Computed values

When tetragonal Sc2TeO6 (P42/mnm) is calculated with DFT (r2SCAN), the formation enthalpy is -2.7 eV per atom. We ran r²SCAN+rVV10 on Cs3Pm2YS6 (C2/m) and found that its formation enthalpy is -2.2 eV per atom. We ran DFT (r2SCAN) on monoclinic Na3LiZnTeO6 (C2) and found that its formation enthalpy is -1.8 eV per atom. We ran r²SCAN+rVV10 on triclinic (C12H14N2)Br2 (P-1) and found that its formation enthalpy is -0.1 eV per atom. When orthorhombic SnGeSe2 (Pmn21) is calculated with r²SCAN+rVV10, the formation enthalpy is -0.3 eV per atom. We ran DFT (r2SCAN) on orthorhombic YRuGe (Pnma) and found that its formation enthalpy is -0.8 eV per atom. When Sc2Co2Ga (Immm) is calculated with DFT (r2SCAN), the formation enthalpy is -0.4 eV per atom. We ran r²SCAN+rVV10 on orthorhombic BaCu2Te2 (Pnma) and found that its formation enthalpy is -0.9 eV per atom. When tetragonal Al2SbO6 (P42/mnm) is calculated with DFT (r2SCAN), the formation enthalpy is -2.4 eV per atom. We ran r²SCAN+U+rVV10 on orthorhombic Mo6PCl17 (Imm2) and found that its formation enthalpy is -1.0 eV per atom. We ran DFT (r2SCAN) on tetragonal PdAuZn2 (P4/mmm) and found that its formation enthalpy is -0.4 eV per atom. When monoclinic NaCuOsO5 (C2/c) is calculated with r²SCAN+U, the formation enthalpy is -1.2 eV per atom. We ran DFT (r2SCAN) on La3ZrZn4 (P4/mmm) and found that its formation enthalpy is -0.3 eV per atom. We ran DFT (r2SCAN) on hexagonal La3NiGa5 (P-62m) and found that its formation enthalpy is -0.6 eV per atom. When orthorhombic C6H6CrN4S2 (P212121) is calculated with r²SCAN+rVV10, the formation enthalpy is 0.0 eV per atom. When Y4U2O11 (C2) is calculated with r²SCAN+U, the formation enthalpy is -3.8 eV per atom. We ran DFT (r2SCAN) on rhombohedral Pd3Au2Sn2 (R-3m) and found that its formation enthalpy is -0.3 eV per atom. When monoclinic Ta2Pd3Pt4 (C2/m) is calculated with DFT (r2SCAN), the formation enthalpy is -0.6 eV per atom. We ran r²SCAN+rVV10 on Ba2NiAuAs2 (P-6m2) and found that its formation enthalpy is -0.9 eV per atom. When monoclinic V2W2Cr (C2/m) is calculated with DFT (r2SCAN), the formation enthalpy is 0.0 eV per atom. When monoclinic CsScGeTe3 (P21/m) is calculated with r²SCAN+rVV10, the formation enthalpy is -1.0 eV per atom. We ran DFT (r2SCAN) on rhombohedral Ti4GeSe8 (R-3m) and found that its formation enthalpy is -1.1 eV per atom. When cubic Cs2KAsCl6 (Fm-3m) is calculated with r²SCAN+rVV10, the formation enthalpy is -1.8 eV per atom. When tetragonal YMg30MnO32 (P4/mmm) is calculated with r²SCAN+U, the formation enthalpy is -3.0 eV per atom.